PBEsol ΔSCF on r²SCAN geometries predicts that a S_Zn center in zinc-blende ZnS (space group F-43m) (charge 0, atom: S with 3 S at 2.23 to 2.57 Å, part of the defect) (remark: such values missed their lab check, which had only other elements) has a S 2p core-level shift relative to the perfect crystal of 0.92 eV.